Simulation summary

At the r2SCAN level, recoil-free γ-ray resonance absorption by iridium-193 in Ir2 Mg2 Si1 (Immm) shows an Ir Mössbauer isomer shift with respect to iridium metal of 0.92 mm/s.
According to r2SCAN, recoil-free γ-ray resonance absorption by iridium-193 in Cu2 Ga1 Ir1 Sc4 (R-3m) has an Ir Mössbauer isomer shift with respect to iridium metal of 2.25 mm/s.
According to r2SCAN, recoil-free γ-ray resonance absorption by iridium-193 in Fe1 Ga1 Ir1 Zr1 (F-43m) has an Ir Mössbauer isomer shift with respect to iridium metal of 0.61 mm/s.
According to r2SCAN, recoil-free γ-ray resonance absorption by iridium-193 in Cr1 Ir1 Pd2 (P4/mmm) has an Ir Mössbauer isomer shift with respect to iridium metal of 0.34 mm/s.
According to r2SCAN, recoil-free γ-ray resonance absorption by iridium-193 in Al4 Ir1 Ni1 Ru2 (R-3m) has an Ir Mössbauer isomer shift with respect to iridium metal of -0.26 mm/s.
According to r2SCAN, recoil-free γ-ray resonance absorption by iridium-193 in Cs1 Fe1 Ir1 O6 (P312) has an Ir Mössbauer isomer shift with respect to iridium metal of 1.77 mm/s.
At the r2SCAN level, recoil-free γ-ray resonance absorption by iridium-193 in Cu1 Ir1 Sn4 (I4_1/amd) shows an Ir Mössbauer isomer shift with respect to iridium metal of -0.53 mm/s.
At the r2SCAN level, recoil-free γ-ray resonance absorption by iridium-193 in F7 Ir1 Li3 (Cm) shows an Ir Mössbauer isomer shift with respect to iridium metal of -1.72 mm/s.
At the r2SCAN level, recoil-free γ-ray resonance absorption by iridium-193 in Ir1 Ni2 Sc5 (I4/mcm) shows an Ir Mössbauer isomer shift with respect to iridium metal of 2.55 mm/s.
According to r2SCAN, recoil-free γ-ray resonance absorption by iridium-193 in Ba1 Ir1 Ni2 (R-3m) has an Ir Mössbauer isomer shift with respect to iridium metal of 1.77 mm/s.
At the r2SCAN level, recoil-free γ-ray resonance absorption by iridium-193 in Ir1 La4 Rh2 (Fdd2) shows an Ir Mössbauer isomer shift with respect to iridium metal of 2.83 mm/s.
At the r2SCAN level, recoil-free γ-ray resonance absorption by iridium-193 in Ir1 Ni7 Pt4 (P-3m1) shows an Ir Mössbauer isomer shift with respect to iridium metal of 0.70 mm/s.